DFT results

HSE06 gives an O vacancy with added 2 H near the interface of SiO2 on the polar faces of 4H-SiC (model 3) (0.8 Å into the amorphous SiO2 from interface 1, the Si face, (0001), of 4H-SiC against SiO2) (remark: one site in one model) an integrated spin density in charge state -1 of 1 Bohr magnetons and a highest Hirshfeld atomic spin density, on Si, q = -1 of 0.36 Bohr magnetons.